Computed values

formula & space group & system & measured & method & result \\
\hline
TiNbMoCu & Pmmm, #47 & superlattice with a 1 + 1 repeat & - & PET-OMat-S (machine-learned potential) & average volume per atom 16 Å³ per atom \\
rock-salt VC & Fm-3m, #225 & - & formation enthalpy = -101 kJ/mol (298 K) & DFT (PBEsol) & E_f -0.5 eV/atom \\
In2Al2N3As & P3m1 & - & - & MS2 & average DOS within approximately ±0.4 eV of the Fermi level 0.073 states/eV per atom \\
GdLuO3 & P3m1 & 1 + 1 superlattice & - & r2SCAN meta-GGA & incompressibility 153 GPa \\
Ga2Se2Te & I41md, #109 & - & - & HSE06 hybrid DFT & E_f -0.6 eV/atom \\
Pd2AuZn & P4/mmm, #123 & - & - & DFT (PBEsol) & average volume per atom 15 Å³ per atom \\
La4MgAgPb2 & P4/mmm, #123 & superlattice with a 3 + 3 repeat & - & HSE06 hybrid DFT & average DOS within approximately ±0.4 eV of the Fermi level 0.673 states/eV per atom \\
Ni4In3Sn3 & P2/c, #13 & superlattice with a 2 + 2 repeat & - & HSE06 hybrid DFT & theoretical bandgap energy 0.0 eV \\